{"compound": "monoclinic Mo8TaW2", "space_group": "C2/m, No. 12", "method": "OFR2", "remark": "doubtful: it includes the strain energy of another functional's geometry", "formation energy [eV/atom]": -0.05}
{"compound": "Rb2K2AuBr2Cl", "space_group": "P2/m", "method": "r2SCAN meta-GGA", "mean electron effective mass [m_e]": 0.70}
{"compound": "La2Fe2CoPtB4", "space_group": "C222", "method": "HSEsol", "energy of mixing from LaFeCoB2 and LaFePtB2 in the I-4m2 structure [meV/atom]": -12.66}
{"compound": "L12 Ni3Sn", "space_group": "Pm-3m", "system": "Cr substituting for Sn, 1 in 8", "method": "r2SCAN meta-GGA", "lattice constant a [Å]": 3.670, "mean distance from the doped site to its 12 nearest neighbours [Å]": 2.536, "change in volume per atom [%]": -1.499}
{"compound": "LiVF4", "space_group": "Cmmm", "system": "(010) surface, 10.0 Å film", "method": "HSE06 hybrid DFT", "net magnetic moment [μB/atom]": 0.33}
{"compound": "Cu3Al", "space_group": "P63/mmc", "method": "MGGAC", "density of states within about 0.2 eV of the Fermi level [states/eV per atom]": 0.297}
{"compound": "rhombohedral ordered Cd0.5Zn0.5S0.75Te0.25", "space_group": "R3m, No. 160", "method": "r2SCAN+SOC", "calculated band gap [eV]": 0.00}
{"compound": "monoclinic ordered CoSn0.5Ge0.5", "space_group": "P21/c, No. 14", "method": "MS-B86bl", "remark": "doubtful: it includes the strain energy of another functional's geometry", "formation energy [eV/atom]": -0.14}
{"compound": "tetragonal ordered CuS0.5Te0.5", "space_group": "I-42d, No. 122", "method": "TASK", "density of states within about 0.4 eV of the Fermi level [states/eV per atom]": 0.663}
{"compound": "(001)-oriented cubic AlW surface", "space_group": "Fd-3m, No. 227", "system": "10.9 Å thick film", "method": "mBEEF", "work function [eV]": 4.17}
{"compound": "orthorhombic GeRu6Si5", "space_group": "Pmmm, No. 47", "method": "r2SCAN meta-GGA", "density of states within about 0.4 eV of the Fermi level [states/eV per atom]": 0.153}
{"compound": "BaAu2InSn", "space_group": "I-4m2", "system": "(100) surface, 9.3 Å film", "method": "r2SCAN meta-GGA", "remark": "doubtful", "density of states within about 0.2 eV of the Fermi level [states/eV per atom]": 0.452}
{"compound": "cubic Co7Ge6Ti4", "space_group": "Im-3m, No. 229", "system": "Si atom occupying a Ge lattice site (SiGe), 1 out of 12", "method": "PBEsol+DMFT", "largest lasting moment of a d shell in the paramagnet [μB]": 0.171, "largest instantaneous moment of a d shell [μB]": 1.613}
{"compound": "rhombohedral AlNaO6PbSn", "space_group": "R3, No. 146", "method": "DFT (PBEsol)", "elastic Debye temperature [K]": 473.5}
{"compound": "monoclinic B4MnW", "space_group": "P21/m, No. 11", "method": "DFT-LDA", "net magnetic moment [μB/atom]": 0.00}
{"compound": "(010)-oriented monoclinic ordered In0.6Ga0.4P0.6Sb0.4 surface", "space_group": "Cm, No. 8", "system": "8.4 Å thick film", "method": "HSE06 hybrid DFT", "ionization energy [eV]": 5.37}